Computed values

Compound & Space group & System & Functional & Remark & Smallest-magnitude principal value of the ⁶⁹Ga hyperfine tensor [MHz] & ⁶⁹Ga principal hyperfine coupling constant (second largest in magnitude) [MHz] & ⁶⁹Ga principal hyperfine coupling constant (largest in magnitude) [MHz] \\
\hline
wurtzite gallium mononitride & - & Li_Ga defect, charge +1, spin 3/2, about Cs symmetry, nucleus: Ga with 4 N at 1.93 to 1.95 Å, 1.95 Å from the atom with the most spin & HSE06 hybrid DFT & a lower, rearranged state exists; the ground state is unsure; the isotropic part lacks core polarization & -31.0 & -32.0 & -32.2 \\
InGaZnO4 & P2/m & Li on Zn's site, Ga and Zn ordered in rows, charge +1, spin 1, about C1 symmetry, nucleus: Ga with 5 O at 1.87 to 2.13 Å, 1.91 Å from the atom with the most spin & HSE06 hybrid DFT & the isotropic part lacks core polarization & -39.5 & -40.3 & -41.5 \\
beta-gallium sesquioxide & - & F_O–V_Ga pair, charge +1, spin 3/2, on the Ga site with 4 O at a mean 1.84 Å and the O site with 3 Ga at a mean 1.91 Å, about Cs symmetry, nucleus: Ga with 4 O at 1.82 to 1.87 Å, 1.87 Å from the atom with the most spin, mean of 2 alike & HSE06 hybrid DFT & the ground state is unsure; the isotropic part lacks core polarization & -31.9 & -33.5 & -33.8 \\
zinc-blende GaAs & F-43m & Ga on As's site, charge -1, spin 1/2, about C3v symmetry, nucleus: Ga with 4 Ga at 2.38 to 2.55 Å, part of the defect and with the most spin & HSE06 hybrid DFT & the isotropic part lacks core polarization & 76.2 & -135 & -135 \\